substitutional N on an O site near the amorphous Al2O3/amorphous InGaZnO4 interface, 0.6 Å from interface 2 in a-InGaZnO4, coordinated by 1 Al, 1 Ga and 1 In by HSE (remark: one site in one model; includes a wider rearrangement of the stack; not converged with the cell's size; an unsure charge correction; this method missed its lab check) -> U_eff (q = +2) -0.86 eV, U_eff (q = +1) 1.38 eV
hexagonal lanthanum oxide (P-3m1, No. 164), La-site Y complexed with La-site Si, charge 0, spin 1/2, about Cs symmetry, nucleus: O with 1 Y at 2.19 Å and 3 La at 2.35 to 2.43 Å, 2.19 Å from the atom with the most spin, mean of 2 alike by r2SCAN on HSE06 geometries (remark: this charge is never the stable one; in a test radical the isotropic part was over 25% off the all-electron value) -> ¹⁷O isotropic hyperfine coupling constant -6.61 MHz, A_dip(¹⁷O) (A∥ = A_iso + 2A_dip) -4.84 MHz